Computed values

r2SCAN+rVV10 predicts that In_4 on TiN(111):NH, with NH in all sites of the next N layer (lowest flat-lying form) (remark: an idealized termination) has a minimum intra-cluster In-In bond length of 3.18 Å, a min. distance to a surface nitrogen atom of 2.35 Å, a cluster net charge from Bader analysis of 2.55 e, a sum of the Hirshfeld spin moments of the cluster atoms of 0.0 Bohr magnetons and a cluster–support adhesion energy, E_adh (gas-phase cluster fixed in the adsorbed geometry as reference, positive for binding) of 3.26 eV.